crystal & symmetry & functional & result & measured \\
\hline
Mn16Ge3SbTe8 & #8 & DFT-r2SCAN & calculated density 5.24 g/cc; formation energy with respect to competing phases 90 meV/atom; cohesive energy per atom 3.34 eV/atom; electronic DOS g(EF) 0.42 per eV per atom & - \\
YZrN2 & #194 & r2SCAN+rVV10 & calculated density 6.59 g/cc; formation energy with respect to competing phases 88 meV/atom; cohesive energy per atom 6.95 eV/atom; electronic DOS g(EF) 0.29 per eV per atom & - \\
AlRhO3 & #194 & DFT-r2SCAN & calculated density 6.04 g/cc; formation energy with respect to competing phases -18 meV/atom; cohesive energy per atom 5.63 eV/atom & - \\
LuNi2Cu2Al & #65 & DFT-r2SCAN & calculated density 8.79 g/cc; formation energy with respect to competing phases 24 meV/atom; cohesive energy per atom 4.57 eV/atom; electronic DOS g(EF) 0.48 per eV per atom & - \\
Hf2Al4C5 & R-3m & DFT-r2SCAN & calculated density 6.70 g/cc; cohesive energy per atom 6.44 eV/atom; electronic DOS g(EF) 0.134 per eV per atom & - \\
CuSbTe2 & P3m1 & DFT-r2SCAN & calculated density 6.41 g/cc; formation energy with respect to competing phases 34 meV/atom; cohesive energy per atom 2.82 eV/atom & - \\
Ba5C24F8 & #147 & DFT-r2SCAN & calculated density 3.79 g/cc; formation energy with respect to competing phases 22 meV/atom; cohesive energy per atom 6.77 eV/atom; electronic DOS g(EF) 0.06 per eV per atom & - \\
ScAgCd & #107 & r2SCAN+rVV10 & calculated density 7.51 g/cc; formation energy with respect to competing phases 55 meV/atom; cohesive energy per atom 3.14 eV/atom; electronic DOS g(EF) 0.33 per eV per atom & - \\
tetragonal CsAuCl3 perovskite & #139 & r2SCAN+rVV10 & calculated density 4.98 g/cc; formation energy with respect to competing phases -29 meV/atom; cohesive energy per atom 3.03 eV/atom & - \\
Mg2BiI & #122 & DFT-r2SCAN & calculated density 4.26 g/cc; formation energy with respect to competing phases 136 meV/atom; cohesive energy per atom 2.27 eV/atom & - \\
Sr2PbTi4SnO12 & Pmm2 & DFT-r2SCAN & calculated density 5.58 g/cc; formation energy with respect to competing phases 29 meV/atom; cohesive energy per atom 6.10 eV/atom & - \\
W2O3 & R-3c & r2SCAN+U & calculated density 11.84 g/cc & - \\
ReTcB4 & #59 & DFT-r2SCAN & calculated density 10.04 g/cc; formation energy with respect to competing phases -3 meV/atom; cohesive energy per atom 6.90 eV/atom; electronic DOS g(EF) 0.21 per eV per atom & - \\
W6O15N & #51 & DFT-r2SCAN & calculated density 8.11 g/cc; formation energy with respect to competing phases 45 meV/atom; cohesive energy per atom 6.46 eV/atom; electronic DOS g(EF) 0.30 per eV per atom & - \\
CsCuTe & #194 & r2SCAN+rVV10 & calculated density 5.45 g/cc; formation energy with respect to competing phases 45 meV/atom; cohesive energy per atom 3.15 eV/atom & - \\
Nb4C3Br2 & #164 & vdW-DF3-opt2 & calculated density 7.15 g/cc; formation energy with respect to competing phases 43 meV/atom; electronic DOS g(EF) 0.35 per eV per atom & - \\
LiY2MgSn2Bi2 & #115 & r2SCAN+rVV10 & calculated density 6.97 g/cc; formation energy with respect to competing phases 56 meV/atom; cohesive energy per atom 3.70 eV/atom; electronic DOS g(EF) 0.20 per eV per atom & - \\
Zr2H3Se & #194 & DFT-r2SCAN & calculated density 6.44 g/cc; formation energy with respect to competing phases 205 meV/atom; cohesive energy per atom 4.17 eV/atom; electronic DOS g(EF) 0.63 per eV per atom & - \\
MgVO2 & #166 & r2SCAN+U & calculated density 4.61 g/cc; formation energy with respect to competing phases -1 meV/atom & - \\
Ti3MoN4 & #194 & DFT-r2SCAN & calculated density 6.39 g/cc; cohesive energy per atom 6.35 eV/atom; electronic DOS g(EF) 0.499 per eV per atom & - \\
Na3GaVO4 & #156 & DFT-r2SCAN & calculated density 3.87 g/cc; formation energy with respect to competing phases 157 meV/atom; cohesive energy per atom 4.38 eV/atom; electronic DOS g(EF) 0.17 per eV per atom & - \\
Gd3Au5O12 & #2 & DFT-r2SCAN & calculated density 10.21 g/cc; cohesive energy per atom 4.73 eV/atom & - \\
Hf2O & #164 & DFT-PBEsol & calculated density 13.73 g/cc; formation energy with respect to competing phases 66 meV/atom; electronic DOS g(EF) 0.25 per eV per atom & - \\
LiCaO & #131 & DFT-r2SCAN & calculated density 2.28 g/cc; formation energy with respect to competing phases 406 meV/atom; cohesive energy per atom 3.91 eV/atom; electronic DOS g(EF) 0.16 per eV per atom & - \\
CaGdCoNi3 & R3m & DFT-r2SCAN & calculated density 7.76 g/cc; formation energy with respect to competing phases 57 meV/atom; cohesive energy per atom 4.28 eV/atom; electronic DOS g(EF) 0.41 per eV per atom & - \\
CsRbSnSiTe4 & P21/c & r2SCAN+rVV10 & calculated density 4.69 g/cc; formation energy with respect to competing phases -3 meV/atom; cohesive energy per atom 3.19 eV/atom & - \\
Ca4DyO5 & #87 & DFT-r2SCAN & calculated density 4.89 g/cc; electronic DOS g(EF) 0.181 per eV per atom & - \\
Heusler ErPd2In & - & r2SCAN+rVV10 & calculated density 11.11 g/cc; electronic DOS g(EF) 0.455 per eV per atom & - \\
AlB2 & #141 & DFT-r2SCAN & calculated density 3.25 g/cc; formation energy with respect to competing phases 167 meV/atom; cohesive energy per atom 5.21 eV/atom; electronic DOS g(EF) 0.14 per eV per atom & AlB2 (hexagonal, P6/mmm): density = 3.17 g/cm³ (X-ray density) \\
ScIn6Sn & #123 & DFT-r2SCAN & calculated density 7.14 g/cc; formation energy with respect to competing phases 61 meV/atom; cohesive energy per atom 2.85 eV/atom; electronic DOS g(EF) 0.54 per eV per atom & - \\
Li2CrO3 & #12 & DFT-r2SCAN & calculated density 3.84 g/cc; formation energy with respect to competing phases 33 meV/atom; cohesive energy per atom 4.77 eV/atom & - \\
SnGe4Si3 & I-42m & DFT-r2SCAN & calculated density 4.47 g/cc; formation energy with respect to competing phases 42 meV/atom; cohesive energy per atom 4.06 eV/atom & - \\